Computed values

[HSE06] a Ga vacancy near the interface of SiO2 on the polar faces of GaN, 3.9 Å into the GaN from interface 2, the N face, (000-1), of GaN against SiO2, at a site bonded to 4 N (remark: one site in one model; this method missed its lab check): Franck–Condon (vertical) charge transition level, -1 → -2, above the GaN valence band edge = 2.42 eV, relaxation energy after the vertical transition from charge -1 to -2 = 0.65 eV, Franck–Condon (vertical) charge transition level, -2 → -1, above the GaN valence band edge = 1.20 eV, relaxation energy after the vertical transition from charge -2 to -1 = 0.57 eV, ΔQ (-1/-2) = 1.9 amu^½ Å